DFT results

## substrate-free HfO2 film with a thickness of 2 cation layers, cut parallel to the (111) plane of the polar Pca21 crystal, polar axis c, with 4 × (O replaced by 2 F) on each face per 45 Å² cell, faces named by its polarization as cut
one-shot HSE06 on r²SCAN+rVV10 orbitals and geometries results
remark: not checked against measurements; the film left that phase as it relaxed, and what it became depends on the search; the phase may yet survive in DFT; the k-mesh can miss a band edge
IE (positive polar face): 9.44 eV
ionization potential of the negatively polarized surface: 9.70 eV
E_ea (positively polarised face): 2.95 eV
electron affinity of the negative polar surface: 3.21 eV
calculated VBM–CBM gap (counting any surface states): 6.49 eV

## substrate-free Hf0.5Zr0.5O2 film 3 cation layers thick, cut parallel to the (211) plane of the antipolar Pbca crystal, indexed on a 10.0 × 5.2 × 5.1 Å cell, Hf and Zr in alternate planes, bare
r²SCAN+rVV10 results
remark: not checked against measurements; the k-mesh can miss a band edge
two-surface average ionization energy (IE): 7.03 eV
E_ea averaged over the two sides: 2.99 eV
calculated VBM–CBM gap (counting any surface states): 4.04 eV

## M-phase (P21/c) ZrO2 (101) film with 7 layers of metal ions and vacuum on both sides, bare
r²SCAN+rVV10 results
remark: the same calculation in HSE06 missed its lab check; the k-mesh can miss a band edge
E_vac − E_VBM(bulk) averaged over both surfaces: 6.23 eV

## freestanding anatase (I41/amd) TiO2 (101) slab with 2 cation layers, bare
HSE06 on r²SCAN+rVV10 geometries results
remark: this method missed its lab check; the k-mesh can miss a band edge
E_vac − E_VBM(bulk) averaged over both surfaces: 8.24 eV

## freestanding (01-12)-oriented α-Al2O3 (corundum structure, R-3c) film 8 cation layers thick, indexed on a 4.8 × 4.8 × 13.0 Å cell, at -2% biaxial strain, bare
r²SCAN+rVV10 results
remark: the same calculation in HSE06 missed its lab check; the k-mesh can miss a band edge
E_vac − E_VBM(bulk) averaged over both surfaces: 7.28 eV